Computed values

R8 silicon (space group No. 148) by PBEsol → bulk modulus B_0 86 GPa [measured: bulk modulus = 108 GPa (Si-XII (r8), pressure derivative fixed at 5, compression)]
AuPd6Al (space group No. 123) by EAM (force field) → bulk modulus B_0 166 GPa
Co4Fe5V (space group No. 123) by PET-OMat-S (machine-learned potential) → bulk modulus B_0 174 GPa
hafnium oxide (HfO2) (space group No. 137) by PET-OMAD-S+D3(BJ) (machine-learned potential) → bulk modulus B_0 197 GPa [measured: HfO2 (PbCl2 type, Pnma): bulk modulus = 340 GPa]
alpha-cadmium sulfate by r²SCAN+rVV10 → bulk modulus B_0 80 GPa
ZrSi5N8 (space group No. 82) by GFN1-xTB (tight binding) (remark: doubtful: the cell is unstable against strain in DFT) → bulk modulus B_0 194 GPa
ordered Sn0.125Si0.875 (space group No. 115), in the GeSi7 lattice by PBE → bulk modulus B_0 102 GPa
InGaCu2O4 (space group No. 164) by PBEsol → bulk modulus B_0 146 GPa
Ti4CdP4S (space group No. 139) by MACE-MPA-0 (machine-learned potential) → bulk modulus B_0 64 GPa
Mo4S3Se3Te2 (space group P3m1) by PET-OMat-S+D3(BJ) (machine-learned potential) → bulk modulus B_0 55 GPa
Sr4P2O (space group No. 139), in the Sr4As2O lattice by PBE → bulk modulus B_0 41 GPa
wurtzite indium antimonide by MACE-MPA-0 (machine-learned potential) → bulk modulus B_0 40 GPa [measured: InSb (zincblende, F-43m): bulk modulus = 47 GPa]